{"compound": "MnNi9Cu2", "space_group": "P4/mmm", "method": "DFT-r2SCAN", "volume per atom [A^3/atom]": 11}
{"compound": "La4AgN", "space_group": "Pmmn", "method": "DFT-r2SCAN", "volume per atom [A^3/atom]": 31}